Crystal, Space group, Case, Functional, Remark, Result
zircon (ZrSiO4), -, "F_{O}–Al_{Si}, in its lowest form at each charge", HSE06, not checked against measurements, relaxation volume in charge state -1 with the Fermi level at the valence band maximum 9.5 Å3; defect relaxation volume in charge state -1 at EF = E_CBM 5.1 Å3
PdSi, #62, "freestanding 1.68-nm-thick (100)-oriented thin film, 24 atomic layers, both faces Si-terminated and cut 0.97 Å above the next Pd layer, 300 K, current along [010]", PBEsol + non-self-consistent spin-orbit coupling on rescaled r²SCAN geometries, not checked against measurements, ballistic Landauer conductance per width 8.72 G₀/nm; specific ballistic conductance Gb/A 0.405 ×10¹⁵ S/m²; Sharvin conductance per unit area relative to the bulk value 0.823; σ/σ_bulk (same constant τ) 0.507